When a Cl_{Se} center (4-fold site) in BaScCuSe₃ (Cmcm) (1 in every 18 substituted) is calculated with SOGGA11, the theoretical widest gap near the Fermi level is 0.774 eV and the theoretical gap between filled and empty levels is 0.000 eV.